γ-PtI4: calculated and measured properties

### Density
| source | value | notes |
|---|---|---|
| r2SCAN+rVV10 | 6.52 g/cm³ | calculated |
| measured | 6.064 g/cm³ | - |